At the r2SCAN+rVV10 level, orthorhombic SnClI [Pnma] (uniaxial strain ∥ [010]: +1%) shows a d_max from Sn to its first coordination shell of 3.082 Å and a ⟨ε⊥⟩ of -0.387 %.
At the MACE-MPA-0 (machine-learned potential) level, LaLuO3 [R-3c] (remark: without LO-TO splitting) shows an ω_max(Γ) of 633 cm^-1.
At the GGA-PBEsol level, orthorhombic Ag2CrSe2F [Pmmn] (nonmagnetic calculation) shows an atomic volume of 16.7 Å³ per atom.
At the r²SCAN level, rhombohedral Pb7Si4C3 [R3m] shows a ρ of 7.694 g/cc, an average nearest-neighbor distance of 2.358 Å, a lattice parameter along the a axis of 3.709 Å, a unit cell dimension c of 86.88 Å and an average first-shell bond length around the Pb site of 2.896 Å.
According to HSE, tetragonal BeNa2GeS4 [I-4] (lattice fixed to that of BeAg2GeS4) has an average nearest-neighbor distance of 2.227 Å and a mean distance d_avg of the 4 nearest atoms from the Na site of 2.613 Å.
At the rVV10 level, triclinic C28H12F4N4O2S2 [P-1] shows a lowest zone-center optical phonon frequency (negative if imaginary) of 51.46 cm^-1.
According to PET-OMat-S (machine-learned potential), trigonal NiCo2Pd [P3m1] has an atomic volume of 12.1 Å³ per atom.
According to r²SCAN, orthorhombic CdHgSSe [P2221] has an energy relative to the Pmm2 ordering of -0.036 meV atom⁻¹.